DFT results

compound  case  theory  remark  result
2×1-reconstructed Si(100) surface with each dimer atom capped by a single hydrogen atom  reaction Si-H* + AlMe2(OiPr) → Si-Me* + AlHMe(OiPr) (ligand's swap with surface hydrogen), computational cell spanning 1.18 nm^2  rev-vdW-DF2//r2SCAN+rVV10  not checked against measurements  ΔE<sub>ads</sub> of the pre-reaction complex (negative when bound) -0.56 eV; ΔE from infinitely separated reactants to infinitely separated products -0.03 eV; pre-desorption reaction energy E<sub>rxn</sub> (vs. separated reactants) -0.37 eV; ΔE<sub>des</sub> (gaseous product) 0.34 eV
single-silanol-terminated (101) surface of α-cristobalite SiO<sub>2</sub> with a hydroxyl density of 4.9 nm⁻²  etch step (*O)3Si(CF3) + H2O(g) → (*O)3Si(OH) + CHF3(g) (H2O replacing CF3), lateral cell size: 1.63 nm²  rev-vdW-DF2//r2SCAN+rVV10  not checked against measurements  ΔE<sub>ads</sub> prior to reaction (< 0 when bound) -0.52 eV; relative energy of the separated products (separated reactants = 0) -1.41 eV; energy change on forming the adsorbed products from the separated reactants -1.67 eV; E<sub>des</sub> of the gaseous product 0.26 eV
H-terminated Si(001)-(2×1) except at the reaction site  reaction BH3(g) → BH2* + H* (dissociative adsorption; BH2 goes to the Ge atom and H to the Si atom) at the two atoms of one dimer (bare Si and bare Ge), 2.36 nm² simulation cell  ωB97M-V//r2SCAN+rVV10  not checked against measurements  adsorption energy of the reactant before it reacts (negative values mean binding) -1.89 eV
Ge(100)-(2×1), with one H on each dimer atom  etch step (*Ge)2(*GeH)GeH + MeOH(g) → (*Ge)2(*GeH)Ge(OCH3) + H2(g) (MeOH replacing H), 1.28 nm² cell  rev-vdW-DF2//r2SCAN+rVV10  not checked against measurements  ΔE<sub>ads</sub> prior to reaction (< 0 when bound) -0.29 eV; relative energy of the separated products (separated reactants = 0) -0.24 eV; energy change on forming the adsorbed products from the separated reactants -0.31 eV; E<sub>des</sub> of the gaseous product 0.07 eV
adsorbate-free GaN(10-10)  reaction NH3(g) → NH2* + H* (dissociative adsorption; NH2 goes to the Ga atom and H to the N atom) at two bonded surface atoms (bare Ga and bare N), 1.32 nm² simulation cell  ωB97M-V//r2SCAN+rVV10  not checked against measurements  adsorption energy of the reactant before it reacts (negative values mean binding) -1.62 eV
β-Si<sub>3</sub>N<sub>4</sub>(0001) facet functionalized with F at 6.0/nm² and NH at 6.0/nm²  ligand transfer F* + SiCl4 → Cl* + SiFCl3, which hands Cl to a top Si atom (originally bonded to 3 N and 1 F), in-plane supercell area: 1.50 nm2  ωB97M-V//r2SCAN+rVV10  not checked against measurements  ΔE<sub>ads</sub> before reaction (negative if bound) -0.42 eV; ΔE<sub>r</sub> from isolated reactants to desorbed products 0.08 eV; energy of the adsorbed product state with respect to the separated reactants -0.37 eV; E<sub>des</sub>(product) 0.46 eV